Simulation summary

GaRhHf (space group Pnma)
functional: r2SCAN meta-GGA
magnetic moment per atom: 0.00 μB/atom

CaGa2O7B2 (space group R32)
functional: HSE06 hybrid DFT
magnetic moment per atom: 0.00 μB/atom

GaBaN (space group C2/m)
functional: r2SCANh
magnetic moment per atom: 0.00 μB/atom

YCrTeO6 (space group P-31c)
functional: r2SCAN meta-GGA
magnetic moment per atom: 0.00 μB/atom

Ta16ZnBa7O48 (space group Cm)
functional: B3LYP
magnetic moment per atom: 0.00 μB/atom

ZnCa2F6 (space group P-31m)
functional: r2SCAN+rVV10
magnetic moment per atom: 0.00 μB/atom

TaYC2 (space group Pnma)
functional: r2SCAN meta-GGA
magnetic moment per atom: 0.00 μB/atom

SnIn2Br6 (space group P-1)
functional: r2SCAN+rVV10
magnetic moment per atom: 0.00 μB/atom

ScGd3O6 (space group Ia-3)
functional: r2SCAN meta-GGA
magnetic moment per atom: 0.00 μB/atom

Co2Pd4As3 (space group Amm2)
functional: r2SCAN meta-GGA
magnetic moment per atom: 0.00 μB/atom

TlRh2Lu (space group Fm-3m)
functional: r2SCAN meta-GGA
magnetic moment per atom: 0.00 μB/atom

In6HgTe4 (space group P-1)
functional: r2SCAN+rVV10
magnetic moment per atom: 0.00 μB/atom

PdTa (space group P4/nmm)
functional: r2SCAN meta-GGA
magnetic moment per atom: 0.00 μB/atom

CdCN2 (cadmium cyanamide) (space group R-3m)
functional: DFT (PBEsol)
magnetic moment per atom: 0.00 μB/atom

Ta3OsLu12O28 (space group C2)
functional: r2SCAN meta-GGA
magnetic moment per atom: 0.00 μB/atom

ordered MgTe0.8Se0.2 (space group P3m1)
functional: r2SCAN+rVV10
magnetic moment per atom: 0.00 μB/atom